Calculated properties

Al3P2As [No. 156] by DFT (PBEsol) → hole conductivity effective mass (directional harmonic mean) 0.306 m_0, Hill-averaged shear modulus G_H 43.60 GPa, aggregate Young's modulus Y (VRH) 111.1 GPa, C11 148.5 GPa, C12 52.94 GPa
ZnSiN2 (zinc silicon nitride) [No. 156] by DFT (PBE) → hole conductivity effective mass (directional harmonic mean) 0.627 m_0, Hill-averaged shear modulus G_H 83.24 GPa, aggregate Young's modulus Y (VRH) 211.8 GPa, C11 268.4 GPa, C12 96.58 GPa
rocksalt lead monosulfide by PW91 → hole conductivity effective mass (directional harmonic mean) 0.136 m_0 [experiment: hole mass = 0.1 m_e (halite, density-of-states)]
hexagonal yttrium sesquioxide [No. 164], at 5 GPa by PBE+SOC → hole conductivity effective mass (directional harmonic mean) 0.895 m_0
β-trisilicon tetranitride by DFT-LDA → hole conductivity effective mass (directional harmonic mean) 0.976 m_0
NaCdP [No. 186] by DFT (PBE) (remark: doubtful: the gap is so narrow that the bands may be inverted) → hole conductivity effective mass (directional harmonic mean) 0.113 m_0
PbNb2O6 [R3], +1% biaxial strain in the (0001) plane by GLLB-SC (remark: doubtful) → hole conductivity effective mass (directional harmonic mean) 2.613 m_0
SiS2 (silicon(IV) sulfide), 2D sheet, on the lattice of GeS2 by revPBE+D3(BJ) → hole conductivity effective mass (directional harmonic mean) 0.743 m_0
ordered BiI0.5Br0.5 [No. 8], +3% shear strain between [100] and [010] by PBE+D3(BJ) → hole conductivity effective mass (directional harmonic mean) 0.528 m_0, strain energy 1.660 meV per atom, shear stress 0.477 GPa
Ca2HfZrO6 [No. 123] by DFT (PBEsol) (remark: doubtful) → hole conductivity effective mass (directional harmonic mean) 1.262 m_0
AlBN2 [No. 187], at 1 GPa by PBE+D3 (remark: doubtful) → hole conductivity effective mass (directional harmonic mean) 1.888 m_0
3R-molybdenum(IV) selenide, -1.5% biaxial strain in the (0001) plane by LDA (VWN) → hole conductivity effective mass (directional harmonic mean) 1.022 m_0 [experiment: MoSe2 (phase not stated): hole mass = 0.67 m_e (monolayer, spin-resolved, lighter of two spin-split valence bands)]
Ca2NH (dicalcium nitride hydride) [No. 187], at 6 GPa by DFT-LDA → hole conductivity effective mass (directional harmonic mean) 1.262 m_0
PbGe2SiO8 [No. 3] by DFT-LDA (remark: doubtful) → hole conductivity effective mass (directional harmonic mean) 2.456 m_0
NaNF6 [No. 225] by AM05 (remark: doubtful) → hole conductivity effective mass (directional harmonic mean) 6.155 m_0
ZrO2 (zirconium(IV) oxide) [No. 29], -1% biaxial strain in the (100) plane by DFT-LDA → hole conductivity effective mass (directional harmonic mean) 1.878 m_0
InAl3O6 [R3], +2.4% biaxial strain in the (0001) plane, other dimensions held by DFT (PBEsol) (remark: doubtful) → hole conductivity effective mass (directional harmonic mean) 2.829 m_0, strain energy 17.70 meV per atom
BaPbHf2O6 [No. 123], at 2.5 GPa by DFT (PBEsol) (remark: doubtful) → hole conductivity effective mass (directional harmonic mean) 1.557 m_0
CdF2 (cadmium difluoride) [No. 152] by DFT (PBEsol) → hole conductivity effective mass (directional harmonic mean) 1.695 m_0
ordered CdS0.75Se0.25 [No. 156], -1.5% biaxial strain in the (0001) plane by GLLB-SC → hole conductivity effective mass (directional harmonic mean) 0.424 m_0
ordered Ga0.75Al0.25As [No. 160], +3% uniaxial strain along [1-100] by DFT (PBEsol) → hole conductivity effective mass (directional harmonic mean) 0.072 m_0, strain energy 6.760 meV per atom, uniaxial normal stress (compression negative) 3.244 GPa
zincblende boron monophosphide [No. 216] by DFT-LDA → hole conductivity effective mass (directional harmonic mean) 0.280 m_0
Ca2ZrSnO6 [No. 87] by DFT (PBE) (remark: doubtful) → hole conductivity effective mass (directional harmonic mean) 1.535 m_0
LiPSe2 [No. 9], on the lattice of LiAsSe2 by PBE+D3 (remark: doubtful) → hole conductivity effective mass (directional harmonic mean) 0.633 m_0